First-principles data

At the r2SCAN with semicore states level, an O atom (bonded to 3 In and 1 Zn at 2.11 to 2.26 Å) in amorphous In-Ga-Zn oxide (In:Ga:Zn = 10:1:1) (defect-free, quenched sample 3) (remark: such values missed their lab check; a learned potential made the glass; the sign means little, as η is near 1) shows a quadrupole coupling C_Q of ¹⁷O of 2.71 MHz.
According to DD-RSH-CAM, C_Sb in orthorhombic Sb2Se3 in No. 62 (4c Wyckoff site, 5 Se neighbors, mean distance 2.84 Å) (remark: this method missed its lab check) has a transition level above valence band (+1/0) of 0.95 eV, a transition level below conduction band (+1/0) of 0.46 eV, a transition level above valence band (0/-1) of 1.25 eV and a transition level below conduction band (0/-1) of 0.16 eV.
At the a collision-limit estimate on PBE0-D3(BJ) level, the gas-phase reaction B(NMe2)(OH)2 → B(NMe2)(OH) + OH (remark: not checked against measurements) shows a log10 of an upper bound on the high-pressure rate constant in s⁻¹ (200 °C) of -45.3, a log10 of an upper bound on the high-pressure rate constant in s⁻¹ (300 °C) of -34.1 and a log10 of an upper bound on the high-pressure rate constant in s⁻¹ (400 °C) of -26.3.
According to rev-vdW-DF2 with spin-orbit coupling, a parallel bilayer of MoSe2 in AbA BcB stacking (under a vertical pressure of 8 GPa, sites lettered from the bottom, anions in capitals) (remark: not checked against measurements) has a splitting of the top two valence bands at K of 151 meV and a mean electrostatic potential at the upper layer's atoms minus the lower's of -118.3 mV.
According to r2SCAN+rVV10, Ni6 cluster on Al(111) (most stable isomer lying flat on the surface) has a shortest Ni-Ni distance within the cluster of 2.32 Å, a shortest distance to a surface Al atom of 2.22 Å, a net Hirshfeld spin moment on the cluster of 0.0 μB and an adhesion energy against the free cluster frozen in this shape (positive if bound) of 14.45 eV.
According to DD-r2SCAN, Pt on Mg's site in MgO in Fm-3m (in its lowest form at each charge) (remark: not checked against measurements) has a relaxation volume (charge +2, Fermi level at the valence band top) of 4.5 Å³, a relaxation volume (charge +2, Fermi level at the conduction band bottom) of 25.2 Å³, a slope of the formation energy with tensile biaxial strain in the (001) plane (charge +2, Fermi level at the valence band top) of -71 meV/% and a slope of the formation energy with tensile strain under uniaxial stress along [110] (charge +2, Fermi level at the valence band top) of -33 meV/%.
According to rev-vdW-DF2, the band of the umbrella of CH3 bonded to N (3 modes per cell) at the reacting site after the step O-H* + Hf(NEtMe)4 → O-Hf(NEtMe)3* + HNEtMe on amorphous SiO2 with 4.1 OH per nm² (1.5 nm² cell) (remark: such values missed their lab check in r2SCAN+rVV10; one small patch, and a learned potential made the glass; the product may have lower forms) has a harmonic wavenumber (intensity-weighted mean) of 1402 cm-1.
According to RPBE//rev-vdW-DF2, Sc2Al in P63/mmc has a harmonic enthalpy of formation at 298 K of -0.346 eV/atom.
According to r2SCAN on r2SCAN+rVV10 geometries, a surface Mo atom (bonded to 10 Mo, and to Cl of the adsorbate; level with the adsorbate-free surface's top heavy atom; one of 6 alike) beside the adsorbed product of the step MoOCl4 → MoOCl3* + Cl* on clean Mo(110) (adsorbed at a surface density of 0.89 × 10¹⁴ per cm²) (remark: the product may have lower forms) has a Bader charge of Mo (ground state) of 0.12 e, a Bader charge of Mo (with the core hole, counting its charge) of -0.31 e and a range of the initial-state Mo 3d5/2 shifts over the like atoms (highest less lowest) of 0.13 eV.
At the HISS level, oxygen vacancy containing a single hydrogen atom, amorphous InGaZnO4, 3 K/ps cooling (remark: a learned potential made the glass; not checked against measurements; leaves out sites that trap nothing; some of its traps are shallow in r2SCAN, and may ionise in a larger cell) shows a standard deviation over sites of the transition level (+1/-1) of 0.31 eV and a standard deviation over sites of the transition level (+1/-1, after any downhill hop at each charge) of 0.26 eV.
According to r2SCAN + Kubo-Greenwood on PBEsol geometries, randomly distributed H interstitials in Co in No. 194 (defect-to-lattice-site ratio 3.1:100, initial spin moments aligned parallel, no thermal displacements, directional average) (remark: not checked against measurements; the extrapolation to zero broadening is over 20% unsure; may be somewhat high, as the method gives the perfect crystal a resistivity too; functionals differ widely on it; this functional tends to overestimate metals' moments) has a residual resistivity of one spin channel alone (spin parallel to the starting moments) of 11 μΩ cm and a residual resistivity of one spin channel alone (spin antiparallel to the starting moments) of 10 μΩ cm.
At the HSE06-D3(BJ)//r2SCAN+rVV10 level, H2 adsorbed on amorphous Si3N4 with 4.3 NH2 and 4.3 NH per nm², carrying the product of RuO4 → RuO4* (with new covalent bonds) (1.16 nm² cell) (remark: not checked against measurements; one patch of a glass that a learned potential made; the precursor's own reaction is doubtful; the slab has a lower form) shows a molecular adsorption energy (negative if bound) of -0.10 eV.
At the ωB97M-V//ωB97X-D3(BJ) level, the gas-phase dissociative electron attachment e⁻ + Nb(OEt)2 → Nb(OEt)⁻ + OEt (remark: not checked against measurements; a structure keeps a stray imaginary mode) shows a thermochemical threshold energy at 0 K of 4.37 eV.
At the detailed balance with unit sticking on rev-vdW-DF2 level, the C2H2/Pt(111) adsorption system (remark: this method missed its lab check on binding energies) shows a log10 of the desorption rate constant in s⁻¹ (200 °C) of -10.9, a log10 of the desorption rate constant in s⁻¹ (300 °C) of -6.0 and a log10 of the desorption rate constant in s⁻¹ (400 °C) of -2.6.
At the GGA-PBEsol level, S diffusion along the Σ9 (221)[1-10] STGB in fcc Ag (remark: the same calculation in r2SCAN missed its lab check) shows a migration barrier of the pair of substitutional S and a vacancy on Ag sites (along [1-10]) of 0.32 eV, a migration barrier of the pair of substitutional S and a vacancy on Ag sites (along [11-4]) of 0.69 eV and a migration barrier of the S interstitial or interstitialcy (along [1-10]) of 0.42 eV.
At the GGA-PBEsol level, the band of the bend of OH bonded to two Al (mixed with the bend of OH bonded to two Al and Hf; the lower in wavenumber of 2 such; 3 modes per cell) at the reacting site after the step O-H* + HfI4 → O-HfI3* + HI on hydroxylated α-Al2O3(0001), with 15.3 bridging OH per nm² (1.4 nm² cell) (remark: not checked against measurements; the product may have lower forms) shows an infrared intensity (per cell, field normal to the surface) of 35 km/mol.